Q: What does r2SCAN give for tetragonal La2MgRh4Ge3 (P-4m2)?
A: The interband ε2 (3 eV) is 13 and the interband ε2 (5 eV) is 7.2.

Q: What does r2SCAN give for tetragonal Pd12PtBi3 (P4/mmm)?
A: The interband ε2 (3 eV) is 12 and the interband ε2 (5 eV) is 6.2.